Computed values

With rev-vdW-DF2, we obtain for the Ti(C6H6)* ⟶ Ti* + C6H6* dissociation on the Al-terminated (110) facet of Al3Ti (remark: the saddle has no imaginary mode on a rigid slab) a TS Ti···C distance (bond cleavage) of 3.85 Å, a net adsorbate charge at the transition state from Bader analysis of 0.35 e and a ZPE correction to Ea,fwd of 0.00 eV.
With r²SCAN, we obtain for Si_B in cubic BN (charge-state-specific ground-state geometry) (remark: not checked against measurements) a one third of the trace of the isotropic elastic dipole tensor, Tr(P)/3, in the +1 charge state with the Fermi energy at the valence-band edge (positive if the defect expands the lattice) of 16.8 eV.
Calculations on the band of the S-H stretch of SH bonded to three Zn (2 modes per cell) on mixed adlayer of H2S, SH and H on sphalerite-structure ZnS(110), formed by adsorbing one molecule per top-layer Zn and dissociating a third of the molecules (computational cell 1.2 nm² in area) with rev-vdW-DF2 yield an intensity-weighted ⟨ν̃_harm⟩ of 2456 cm⁻¹.
Calculations on the reaction O-GaEt2* + H2O → O-GaEt(OH)* + C2H6 (co-reactant's ligand exchange; following O-H* + GaEt3 → O-GaEt2* + C2H6; the grafted Ga is bonded to two O of the surface) on amorphous InGaZnO4 with 6.9 OH/nm² (slab model with a 1.16 nm² lateral cell) with r2SCAN+rVV10 (remark: this method missed its lab check on barriers; a lower path may exist; one patch of a glass that a learned potential made; other bonds change too) yield an activation barrier from the adsorbed state of 1.25 eV.
With r2SCAN + Boltzmann transport with electron-phonon scattering, we obtain for Heusler Cu2ZrAl (Fm-3m) (remark: this method missed its lab check on Hall coefficients for a constant mean free path) an ordinary low-field Hall coefficient RH at 295 K (negative for electrons) of -2.20 ×10⁻¹⁰ m³/C and a phonon-limited Hall mobility μH at 295 K of 13 cm² V⁻¹ s⁻¹.
Calculations on the HfCl3 + SiCl4 abstraction channel of the gas-phase HfCl4 + SiCl3 reaction with ωB97X-D3(BJ) yield a reaction entropy ΔSr (298 K, 1 bar) of -9.3 J/(mol K) and a ZPE contribution to the enthalpy of reaction of 1.8 kJ/mol.
With ωB97X-D3(BJ), we obtain for gaseous Sc(NH2)3⁺ (doublet, cation of: triamidoscandium) a Hirshfeld atomic charge of Sc of 0.99 e, a lowest Hirshfeld charge on a single amido ligand of -0.12 e, a highest Hirshfeld charge on an NH2 ligand of 0.06 e, a net Hirshfeld spin population at the Sc site of -0.03, a minimum Hirshfeld-partitioned net spin population of an NH₂ ligand of 0.00 and a maximum Hirshfeld spin population on a single amido ligand of 0.51.
Calculations on ScSi (Cmcm, orthorhombic) (off-stoichiometric, +0.2 at.% Sc) with PBEsol + transition-state theory with r2SCAN vibrations (remark: the same calculation in r2SCAN missed its lab check on diffusion in compounds; a lower path may exist) yield an Arrhenius activation energy of the c-axis mass-transport diffusion coefficient of complete formula units (not a tracer coefficient) at 300 °C of 1.88 eV, a log10 of the mass-transport (not tracer) diffusion coefficient of whole formula units in cm²/s at 100 °C along the c axis of -28.7, a log10 of the mass-transport (not tracer) diffusion coefficient of whole formula units in cm²/s at 300 °C along the c axis of -19.9 and a log10 of the mass-transport (not tracer) diffusion coefficient of whole formula units in cm²/s at 400 °C along the c axis of -17.4.